DFT results

| Crystal | Symmetry | Case | Functional | Remark | Result |
|---|---|---|---|---|---|
| amorphous oxide with a metal composition of In:Ga:Zn = 2:3:1 | - | Zn atom (bonded to 5 O; 3.02 Å from the defect) at an O vacancy holding one H (charge +1; as H on metal; the missing O was bonded to 1 In, 2 Ga and 1 Zn; nearest metals Ga at 2.0 Å, Ga at 2.2 Å, Zn at 2.2 Å, In at 2.6 Å and Ga at 2.9 Å) | r²SCAN | such values missed their lab check; a learned potential made the glass; includes a lasting rearrangement of the glass | C_Q(⁶⁷Zn) 20.9 MHz; quadrupole asymmetry parameter η 0.33 |
| a-SiO2 on a-InGaZnO4 (model 2) | - | Ga atom (bonded to 5 O at 1.82 to 2.17 Å; 5.7 Å into the amorphous InGaZnO4 from the interface) in a stack | HSE06 | one small model of the interface | q_Ga (IAO, ground state) 1.09 e |
| amorphous oxide with a metal composition of In:Ga:Zn = 3:1:2 | - | O atom (bonded to 2 In and 1 Zn; to 2 In and 2 Zn without the defect; 3.11 Å from the defect) at an O vacancy (charge +2; the missing O was bonded to 3 In and 1 Zn; nearest metals Zn at 1.9 Å, In at 2.3 Å, In at 2.4 Å, In at 2.6 Å and In at 3.4 Å) | LAK on r2SCAN geometries | such values missed their lab check; a learned potential made the glass; includes a lasting rearrangement of the glass | ¹⁷O C_Q 4.78 MHz |
| ZB Al0.75Sc0.25N containing 2.08% gadolinium (cation basis) | - | zero stress, one Al35Sc12GdN48 special quasirandom structure (SQS) | PBEsol | not checked against measurements | energy referenced to the wurtzite polymorph 100.8 meV per formula unit |
| Al_Ta in a stack of (001)-oriented m-HfO2 between (001)-oriented TaN electrodes | - | interface 1, electrode-side interfacial plane, coordination 4 N + 1 O, 7.5×10^13 cm^-2 | r²SCAN | one site in one model | Al–O bond length, the shortest bond of the Al atom 1.81 angstrom; qB(Al), the net Bader charge 2.48 e |
| beta-Si3N4 | P63/m | C on N's site next to C on N's site, charge 0, on the N site with 3 Si at 1.73 Å, atom: C with 1 C at 1.70 Å and 3 Si at 1.88 Å, part of the defect | PBEsol ΔSCF on r2SCAN geometries | such values missed their lab check | C 1s XPS chemical shift vs. C on the Si site (q = 0) -5.64 eV |
| HF adsorbed on hydroxylated monoclinic HfO2(-111), with 2.3 terminal OH, 2.3 bridging OH and 2.3 H2O per nm² | - | coverage 0.76 per nm², reacted: split into F (on Hf) and H (on O), 1 F-H bond opened | r2SCAN+rVV10 | not checked against measurements; other products may be lower | adsorption energy with surface reaction, referenced to the gas-phase molecule (exothermic negative) -1.79 eV |
| H-capped silicon (100)-(2×1) surface, one H on each atom of the dimers | - | reaction Mo(cht)(CO)3 → Mo(cht)(CO)2* + CO (Mo(cht)(CO)3 = tricarbonyl(cycloheptatriene)molybdenum), 1.18 nm² periodic slab, gas held at 10 Pa | transition-state theory on r2SCAN+rVV10 | this method missed its lab check on sticking probabilities; with estimated vibrations | kB T² d ln k/dT for the reaction from the adsorbed state at 250 °C 1.57 eV; log10 of the frequency factor for reaction of the adsorbed molecule in s⁻¹ at 250 °C 13.0; log10 of the rate constant from the adsorbed state in s⁻¹ at 250 °C -2.1; log10(k_−1/s⁻¹) for the reverse step at 250 °C 7.1; log10 of the reaction probability per surface collision at 250 °C -15.6 |
| the gas-phase reaction LaCp2(NH2) → LaCp2 + NH2 | - | - | ωB97M-V//PBE0-D3(BJ) | not checked against measurements | BDE at 298 K 404.5 kJ mol⁻¹; reaction Gibbs free energy at 298 K and 1 bar 368 kJ mol⁻¹; reaction Gibbs free energy at 500 K and 1 bar 342 kJ mol⁻¹; reaction Gibbs free energy at 700 K and 1 bar 316 kJ mol⁻¹ |
| α-aluminum(III) oxide | - | Ag_Al center, q = -2, Ag relaxed off-site, no electron–phonon scattering, defect density 1e20 cm⁻³, isotropic average | r2SCAN + T-matrix and Boltzmann transport | this method missed its lab check on dopants that give free carriers; the defect's scattering is probably a little low; may not be converged in the phonon mesh | lattice thermal conductivity at 300 K with a boundary scattering length of 20 nm 10.4 W/(m·K); lattice thermal conductivity at 300 K with a boundary scattering length of 100 nm 15.6 W/(m·K); lattice thermal conductivity at 300 K with a boundary scattering length of 1000 nm 21.5 W/(m·K) |
| diamond-cubic Ge | Fd-3m | Nb on Ge's site | HSE06 | an unsure finite-size correction; spin-orbit coupling matters here, and is left out; less sure for a partly filled d or f shell; a charge may not be stable; this method missed its lab check | (0/−) charge transition level above the VBM 0.45 eV; (0/−) charge transition level below the CBM 0.31 eV; (−/2−) charge transition level above the VBM 0.58 eV; (−/2−) charge transition level below the CBM 0.18 eV |
| dissociation of an isolated PHF molecule into PH and F⁻ upon capture of a free electron | - | - | r2SCAN-D4//ωB97X-D3(BJ) | not checked against measurements | thermochemical threshold Eth(0 K) 1.39 eV |
| P–Ta pair (neutral atoms, isolated) | - | pair potential normalized to the Coulomb repulsion of the bare nuclei, lowest electronic state obtained | scalar-relativistic r2SCAN | not checked against measurements | V(r)/[Z₁Z₂e²/(4πε₀r)] at a separation of 0.25 Å 0.162; V(r)/[Z₁Z₂e²/(4πε₀r)] at a separation of 0.3 Å 0.123; V(r)/[Z₁Z₂e²/(4πε₀r)] at a separation of 0.35 Å 0.0960; V(r)/[Z₁Z₂e²/(4πε₀r)] at a separation of 0.4 Å 0.0762; V(r)/[Z₁Z₂e²/(4πε₀r)] at a separation of 0.45 Å 0.0609; V(r)/[Z₁Z₂e²/(4πε₀r)] at a separation of 0.5 Å 0.0487 |
| gas-phase dissociation MgH(NHMe) → MgH + NHMe | - | - | r2SCAN-D4//ωB97X-D3(BJ) | not checked against measurements | BDE at 0 K 2.92 eV |
| amorphous oxide with a metal composition of In:Ga:Zn = 1:2:1 | - | O atom (bonded to 1 In and 2 Zn at 1.89 to 1.98 Å), quenched, defect-free, sample ID 2 | r²SCAN | such values missed their lab check; a learned potential made the glass | ¹⁷O C_Q 5.34 MHz; quadrupole asymmetry parameter η 0.83 |
| B1 magnesium monoxide | - | v_O center, energetically preferred configuration in each charge state | HSE06 | the supercell may bias an open shell's anisotropy; not checked against measurements | dΔE_f/dε for (001) in-plane biaxial strain (positive in tension), q = +1, εF = 0 at the VBM -36 meV/%; formation energy strain slope, uniaxial tension ∥ [110], q = +1, EF − E_VBM = 0 -17 meV/% |
| R3m InGaZnO4 with 11.1% of the In atoms replaced by Ta (1.4×10²¹ cm⁻³) | - | regular array of neutral impurities, Ga and Zn on separate planes, crystal clamped at its undoped r2SCAN lattice | r²SCAN | not checked against measurements | direction-averaged linear strain of the lattice at zero stress 0.307 %; Δc/c upon cell relaxation 0.419 %; linear strain transverse to c on releasing the cell constraint 0.251 %; dopant lattice expansion coefficient β = (Δa/a)/N 2.25 Å^3; computed ΔEg from dopant-induced strain only -0.038 eV |
| H-covered AlN(0001) | - | neutral Ga atom on Al's site, H on three top atoms in four, 1.00 nm² cell | r2SCAN+rVV10 | this method missed its lab check | segregation energy from the fifth atomic layer to the top atomic layer (a covered site) (negative if favourable) -0.65 eV; segregation energy from the fifth atomic layer to the top atomic layer (a threefold site) (negative if favourable) -0.27 eV; segregation energy from the fifth atomic layer to the third atomic layer (negative if favourable) 0.01 eV |
| reaction Mo(CH2CHCH2)Cp(CO)2(g) + 18 N2O(g) → Mo(s) + 10 CO2(g) + 5 H2(g) + 18 N2(g) | - | - | r2SCAN+rVV10//rev-vdW-DF2 | this method missed its lab check, putting depositions too far uphill | ΔE_elec of reaction -43.01 eV; reaction Gibbs energy at 200 °C with all gaseous species at partial pressures of 1 bar -53.89 eV; reaction Gibbs energy at 300 °C with all gaseous species at partial pressures of 1 bar -55.82 eV; reaction Gibbs energy at 400 °C with all gaseous species at partial pressures of 1 bar -57.78 eV |
| gaseous SnCl(NMe2) | - | name: chloro(dimethylamido)tin | ωB97M-V//ωB97X-D3(BJ) | - | ΔE_relax (anion, neutral geometry → anion geometry) -0.29 eV |
| wurtzite AlN doped with 8.33% Y on the cation sites | - | zero pressure, single Al44Y4N48 SQS realization, uniform (no nucleation or domain walls) switching through the layered hexagonal structure | PBEsol | the same calculation in r2SCAN+rVV10 missed its lab check; real films switch at far lower fields | Ec (intrinsic, max. path slope, forward) 24.4 MV/cm; intrinsic Ec from the steepest slope of the path (backward) 24.3 MV/cm |
| gas-phase reaction TaMe5 + H2S → TaMe4(SH) + CH4 | - | - | ωB97M-V//PBE0-D3(BJ) | not checked against measurements; the barrier from the reactants' complex may be much higher | single-step enthalpy barrier at 298 K from separated reactants 26.8 kJ mol⁻¹; activation Gibbs energy ΔG‡ at 298 K and 1 bar for a single step, with separated reactants as the zero of energy 77 kJ mol⁻¹; activation Gibbs energy ΔG‡ at 500 K and 1 bar for a single step, with separated reactants as the zero of energy 110 kJ mol⁻¹; activation Gibbs energy ΔG‡ at 700 K and 1 bar for a single step, with separated reactants as the zero of energy 142 kJ mol⁻¹ |
| w-aluminium nitride | - | (H_i–N_i) defect complex, charge 0, atom: Al with 5 N at 1.87 to 2.10 Å, 1.9 Å from the defect | r2SCAN ΔSCF | such values missed their lab check, which had only other elements | EB(Al 2p) − EB(Al 2p, perfect crystal) 0.07 eV; Al 2p initial-state CLS vs. defect-free bulk 0.07 eV; ΔEB(Al 2p) due to final-state effects (vs. the pristine host) 0.00 eV |
| gas-phase dissociative ionization e⁻ + GaMe2(SMe) → GaMe2⁺ + SMe + 2 e⁻ | - | - | r2SCAN-D4//ωB97X-D3(BJ) | not checked against measurements | thermochemical threshold Eth(0 K) 9.49 eV |
| Σ21 (4-21)[11-2] symmetric tilt grain boundary in bcc Ta | - | - | r²SCAN | this method missed its lab check | grain boundary energy (γgb) 1.477 J/m2; excess volume per unit area 0.23 angstrom |
| zinc-blende GeSi | F-43m | Er on Si's site, ordered model, charge +1, Er relaxed off the site, no free-carrier scattering | HSE06 (partly with r2SCAN force constants) + T-matrix and Boltzmann transport | the same calculation in r2SCAN missed its lab check on dopants that give free carriers; rough, as its electronic state depends on the k-points; the real, disordered material conducts heat much less well | defect concentration for a 10% reduction in lattice thermal conductivity at 300 K 5.7e+17 cm^-3; defect concentration for a 50% reduction in lattice thermal conductivity at 300 K 1.2e+19 cm^-3 |
| SiHCl2* → SiHCl* + Cl* on the Si-terminated tetragonal WSi2(112) surface | - | - | harmonic transition-state theory on r2SCAN+rVV10//rev-vdW-DF2 | the same calculation in rev-vdW-DF2 missed its lab check on barriers; the surface itself rearranges | decadic logarithm of the forward rate coefficient in s⁻¹ at 200 °C 5.8; decadic logarithm of the forward rate coefficient in s⁻¹ at 300 °C 7.0; decadic logarithm of the forward rate coefficient in s⁻¹ at 400 °C 7.7; 300 °C reverse rate constant per site at unit coverages, log10(k/s⁻¹) 2.5 |
| single Sn atom on freestanding graphene containing a 21.8° tilt grain boundary composed of 5-7 rings | - | adatom at its binding site | r2SCAN+rVV10 | this method missed its lab check | atom-to-midplane distance of the sheet 2.45 angstrom |
| Cu8Cs3Se6 | C2/m | r²SCAN geometry, b < c < a setting | LAK + Boltzmann transport with a constant mean free path | the same calculation in r2SCAN missed its lab check; the mean Hall coefficient's sign depends on the scattering that is assumed; so anisotropic that a polycrystal's value can lie far from the mean; numerically unsure, as it hardly conducts in one direction | direction-averaged ordinary low-field Hall coefficient RH at 295 K (negative for electrons) 0.764 ×10⁻¹⁰ m³/C |
| Al(CH3)Cl2(ads) → AlCl2(ads) + CH3(ads) on Al-terminated theta-CuAl2(001) | - | - | optB88-vdW//rev-vdW-DF2 | the same calculation in rev-vdW-DF2 missed its lab check | activation energy from the adsorbed reactant 0.79 eV; ETS relative to the gas-phase reactant -0.95 eV |
| tungsten mononitride (WN) | Pm-3m | F_i center, ground-state site, kick-out geometry with F on the N site, F neighbors: 4 W and 1 N, matrix N shifted off-lattice, F source gas: F2 | r2SCAN+rVV10 on rescaled r2SCAN geometries | not checked against measurements; the lowest interstitial has a host atom off its site, which may take a high barrier to reach; in the undisturbed crystal it would dissolve less, bind to vacancies much more strongly and perhaps move faster | solution energy E_sol excluding zero-point energy -1.26 eV; zero-point-corrected dissolution energy (zero-point term from r²SCAN) -1.23 eV |
| the gas-phase dissociative electron attachment e⁻ + SnBr3 → SnBr2⁻ + Br | - | - | PBE0-D3(BJ)//ωB97X-D3(BJ) | not checked against measurements | thermochemical threshold Eth(0 K) -0.19 eV |